DFT results

* formation of MoCl2* and NH2* from Mo(NH2)Cl2* on the Mo/N-terminated (001) facet of β-phase Mo2N: rev-vdW-DF2 Mo-N bond length in the transition state (breaking bond) 3.21 angstrom, transition-state imaginary-mode wavenumber with immobile slab atoms, sign dropped 134 cm-1, net Bader charge of the adsorbate at the transition state -1.01 e, ZPE correction to the forward barrier -0.04 eV